{"formula": "In3S2Se2", "sg": "Imma, no. 74", "xc": "HSE", "remark": "doubtful: the cell and its end members may not have kept one structure", "In3S4–In3Se4 mixing energy (Fd-3m endmembers as reference) [meV atom⁻¹]": 5.405}